1. AlGaV2Se8 in C2, -1.5% biaxial strain in the (001) plane: GGA-PBEsol distance from selenium to the furthest atom in its first coordination sphere 2.424 Å, out-of-plane strain ε_⊥ for the (001) orientation 1.060 %